Simulation summary

r²SCAN+U gives Y2MnO4(AsO4) (space group I-4m2, No. 119) a Weiss constant θ of -3.9 K.
r²SCAN+rVV10 predicts that C14H42CdN4O16 (space group C2) has a bulk modulus divided by modulus of rigidity of 2.20, a speed of sound (longitudinal) of 4.25 km/s, a speed of sound (transverse waves) of 2.26 km/s, an average speed of sound of 2.52 km/s, a Debye temperature T_D of 377 K and a κ_L,min of 1.2 W/(m K).
DFT-r2SCAN gives SrAuZn2Sn (space group I4mm, No. 107) an absorption cross section per unit volume of a small sphere in water from 400 to 700 nm of 16 μm²/μm³ and an absorption cross section per unit volume of a small sphere in water from 700 to 1350 nm of 6.1 μm²/μm³.
DFT-r2SCAN predicts that LaPdGa3 (space group I4mm, No. 107) has an absorptive part of the interband relative permittivity at 0.5 eV of 49, an absorptive part of the interband relative permittivity at 0.75 eV of 51, an absorptive part of the interband relative permittivity at 1 eV of 35, an absorptive part of the interband relative permittivity at 1.25 eV of 36, an absorptive part of the interband relative permittivity at 1.5 eV of 33 and an absorptive part of the interband relative permittivity at 2 eV of 18.
DFT-r2SCAN predicts that DyTiGe (space group P4/nmm, No. 129) has an enthalpy of formation of -0.81 eV atom⁻¹.
r²SCAN+rVV10 predicts that C20H24CoN14O4 (space group P-1) has a separation of the two highest valence bands in the VBM spin channel of 0.10 eV and an energy distance to the opposite-spin VBM of 0.24 eV.
r²SCAN+rVV10 gives Cs2CaAg2(SCN)6·2H2O (space group P21/c, No. 14) an occupation n_3p per S atom of 4.3 and a S 3p-band center vs. VBM (occupied states) of -2.78 eV.
DFT-HSE06 predicts that Cs2CaTa6Cl18 (space group R-3, No. 148) has a calculated bandgap of 1.98 eV.
DFT-r2SCAN predicts that double perovskite Gd2MgIrO6 has a hull distance of 13 meV per atom, a cohesive energy per atom of 6.14 eV atom⁻¹, a mass per unit volume of 8.90 g/cm^3 and a ΔH_f (incl. SOC) of -2.758 eV atom⁻¹.
r²SCAN+rVV10 predicts that C20H28CuNa2O26 (space group C2/m) has a sodium electric field gradient (V_zz) of 0.82 ×10²¹ V/m², a quadrupole asymmetry parameter for sodium of 0.40, a magnitude of the Na quadrupole coupling constant of 2.07 MHz, a maximum sodium nuclear quadrupole resonance (NQR) frequency of 1.06 MHz, a copper electric field gradient (V_zz) of -23.6 ×10²¹ V/m² and a quadrupole asymmetry parameter for copper of 0.34.
DFT-r2SCAN gives Cu2TiSn (space group P63/mmc, No. 194) an absorption cross section per unit volume of a small sphere in water from 400 to 700 nm of 12 μm²/μm³ and an absorption cross section per unit volume of a small sphere in water from 700 to 1350 nm of 3.7 μm²/μm³.
DFT-r2SCAN gives K3SrAc2O6 (space group C2/m, No. 12) an occupation n_2p per O atom of 5.0 and a centre of gravity of the occupied O 2p states with respect to the Fermi energy of -1.09 eV.